First-principles data

| crystal | case | method | remark | change in adsorption energy from the clean surface (positive if weaker) [eV] |
|---|---|---|---|---|
| HCHO adsorbed on Ru(0001) precovered with 1.9 (EtCp) per nm² | 1.59 nm² cell | optB88-vdW//rev-vdW-DF2 | the same calculation in rev-vdW-DF2 missed its lab check on clean surfaces; the clean surface's cell may differ in width | 0.01 |
| chd adsorbed on Rh(111) precovered with 1.9 acac per nm² | 1.57 nm² cell, acac: acetylacetonate, chd: 1,3-cyclohexadiene | r²SCAN+rVV10//rev-vdW-DF2 | the same calculation in rev-vdW-DF2 missed its lab check on clean surfaces; the slab's lower magnetic state isn't used; the clean surface's cell may differ in width | 0.40 |
| Zn(C<sub>2</sub>H<sub>5</sub>)<sub>2</sub> on Mo(110) with 14.3 preadsorbed Zn atoms per nm² | cell cross-section 1.12 nm^2 | optB88-vdW//rev-vdW-DF2 | the same calculation in rev-vdW-DF2 missed its lab check on clean surfaces; an adsorbed state may be short-lived; it may split as it lands | 0.98 |